{"formula": "CdCrMnO4", "sg": "C2/c", "xc": "PBEsol", "formation energy [eV per atom]": -1.65}
{"formula": "La2FeAlO6", "sg": "P4/mmm", "xc": "PBEsol", "remark": "doubtful: it includes the strain energy of another functional's geometry", "formation energy [eV per atom]": -2.95}
{"formula": "Ru3Cu2NiAl6", "sg": "Cmmm", "xc": "PBEsol", "formation energy [eV per atom]": -0.58}
{"formula": "WHfSSe3", "sg": "P3m1", "xc": "PBE+D3(BJ)", "formation energy [eV per atom]": -0.86}
{"formula": "LiSmCrO4", "sg": "C2", "xc": "PBE+U", "formation energy [eV per atom]": -2.70}
{"formula": "BaSrZr2O6", "sg": "Amm2", "xc": "BLYP", "formation energy [eV per atom]": -3.55}
{"formula": "MgCd2STe2", "sg": "Imm2", "xc": "LDA", "formation energy [eV per atom]": -0.62}
{"formula": "Eu3MoC7", "sg": "Cmcm", "xc": "PBE+U", "formation energy [eV per atom]": 0.31}
{"formula": "NiCuAl6", "sg": "P-6m2", "xc": "PET-OMat-S (machine-learned potential)", "formation energy [eV per atom]": -0.13}
{"formula": "Sn3MoSe6Te2", "sg": "Pm", "xc": "r2SCAN", "remark": "doubtful: it includes the strain energy of another functional's geometry", "formation energy [eV per atom]": -0.25}
{"formula": "cubic lanthanum aluminum oxide", "sg": "Pm-3m", "xc": "r2SCAN", "remark": "doubtful: it includes the strain energy of another functional's geometry", "formation energy [eV per atom]": -3.68, "lab value": "La2Al2O6 (R-3c): formation enthalpy = -3588 kJ/mol (298 K)"}
{"formula": "NaCl-type tin(II) sulfide", "xc": "r2SCAN", "formation energy [eV per atom]": -0.40, "lab value": "SnS (Pnma): formation enthalpy = -101.8 kJ/mol (298 K)"}
{"formula": "Zn2GeTe3", "sg": "P3m1", "xc": "rev-vdW-DF2", "formation energy [eV per atom]": -0.19}
{"formula": "AlPSe3", "sg": "R-3", "xc": "SevenNet-l3i5 (machine-learned potential)", "remark": "doubtful: it includes the strain energy of another functional's geometry", "formation energy [eV per atom]": -0.37}
{"formula": "Hf2NbCN2", "sg": "Imm2", "xc": "PBE", "formation energy [eV per atom]": -1.35}
{"formula": "Co3PtNi4Si4", "sg": "Pm", "xc": "vdW-DF", "remark": "doubtful: it includes the strain energy of another functional's geometry", "formation energy [eV per atom]": -0.32}
{"formula": "TaNbTe8", "sg": "P422", "xc": "PET-OMat-S (machine-learned potential)", "formation energy [eV per atom]": -0.30}
{"formula": "zirconium germanate (ZrGeO4)", "sg": "R-3m", "xc": "r2SCAN", "formation energy [eV per atom]": -2.59}
{"formula": "AuInCr4S8", "sg": "F-43m", "case": "spins ferromagnetic", "xc": "PBEsol", "formation energy [eV per atom]": -0.64}
{"formula": "YScGaN3", "sg": "P3m1", "xc": "PBE", "remark": "doubtful: it includes the strain energy of another functional's geometry", "formation energy [eV per atom]": -1.16}
{"formula": "Cd3HgZnSe5", "sg": "Cm", "case": "Cm site ordering, fraction of unlike pairs = 67%", "xc": "r2SCAN", "formation energy [eV per atom]": -0.67}
{"formula": "La2AlGaS6", "sg": "P4/mmm", "xc": "LDA", "remark": "doubtful: it includes the strain energy of another functional's geometry", "formation energy [eV per atom]": -1.41}
{"formula": "Pt7Cu", "sg": "Fm-3m", "xc": "PBE", "remark": "doubtful: it includes the strain energy of another functional's geometry", "formation energy [eV per atom]": -0.05}
{"formula": "CaCd3Zn2S6", "sg": "P3m1", "xc": "PET-MAD-S 1.6 (machine-learned potential)", "formation energy [eV per atom]": -1.06}